Ba2LaTeO6 in I4/m
functional: r2SCAN
optical dielectric constant (real part, 633 nm): 4.0
imaginary part of the dielectric function at 633 nm: 0.05

InHf$_{4}$C$_{2}$P in P-6m2, hexagonal
functional: r2SCAN
remark: metallic, and in good metals electrons carry most of the heat
B/G: 1.44
longitudinal sound velocity: 5.20 km s⁻¹
transverse speed of sound: 3.12 km s⁻¹
Debye-averaged speed of sound: 3.46 km s⁻¹
Θ$_{D}$: 405 K
minimum lattice thermal conductivity: 0.99 W/m-K

Dy$_{3}$NS$_{3}$ in Pnma, orthorhombic
functional: r2SCAN
E$_{form}$: -2.31 eV/atom

CoCu14Al in Amm2
functional: r2SCAN
average Bader volume of Co: 12.9 Å3
average Bader volume of Cu: 11.8 Å3
average Bader volume of Al: 6.5 Å3

C16H15N3O2 in Cc
functional: r2SCAN+rVV10
energy offset between the first and second valence bands: 0.00 eV

RbPuO$_{6}$Se in P1, triclinic
functional: r2SCAN+U
net spin moment: 0.11 μ_B/atom

IrAgLi$_{2}$F$_{8}$ in Cmmm, orthorhombic
functional: HSE06
calculated smallest valence-to-conduction band separation at the same k-point: 1.78 eV

Re$_{3}$FeLa$_{5}$O$_{16}$ in P-1, triclinic
functional: r2SCAN
Curie temperature T$_{C}$: 167 K
T$_{MFA}$: 416 K
Weiss constant θ: -367 K
bandwidth of spin-wave excitations: 112 meV
experiment: Curie-Weiss temperature = -84 K (pillared perovskite)